## Cu₅Al₂(101̄1) slab in R3̄m, 11.5-Å-thick slab
r²SCAN+rVV10 results
remark: doubtful: a label or description may not fit the structure that was computed
workfunction: 4.41 eV

## Zr₆PdSe₂(101̄0) slab in P6̄2m, 12.9-Å-thick slab
hybrid DFT (HSE06) results
workfunction: 3.67 eV

## CrP2 in C2/m, (100) surface, 7.1 Å film
DFT (r2SCAN) results
workfunction: 4.71 eV

## RuNiCu₂(112̄0) slab in R3m, 7.7-Å-thick slab
hybrid DFT (HSE06) results
remark: doubtful: the cells may be in different spin or electronic states, so their differences needn't come from the stated change
workfunction: 4.32 eV

## Mg₃WRh₄(100) slab in I4/mmm, 10.9-Å-thick slab
DFT (PBEsol) results
workfunction: 4.45 eV

## CoTeI, neutral point defect Te_I in a sheet, 36 atoms per supercell
HSE03 results
remark: doubtful: this k-mesh is coarse for a metal
workfunction: 5.73 eV

## TiTa₂W₈, film, in (001) orientation,, thickness: approx. 14 Å, indexing: ordered cell
hybrid DFT (HSE06) results
workfunction: 3.94 eV

## TiSe (titanium monoselenide), film, in (112̄0) orientation,, approximately 8 Å thick, with S on the outermost Se sites
hybrid DFT (HSE06) results
workfunction: 3.32 eV